Calculated properties

| formula | case | method | remark | ²⁷Al Fermi contact coupling A$_{iso}$ [MHz] | ²⁷Al anisotropic hyperfine constant b (A∥ = a + 2b) [MHz] |
|---|---|---|---|---|---|
| wurtzite aluminum nitride | pair made of O on the N site and Sc on the Al site, charge 0, spin 1/2, about C1 symmetry, nucleus: Al with 3 N at 1.89 to 1.92 Å and 1 O at 1.96 Å, 2.94 Å from the atom with the most spin | DD-PBE0 on HSE06 geometries | the isotropic part lacks core polarization | 109 | 15.0 |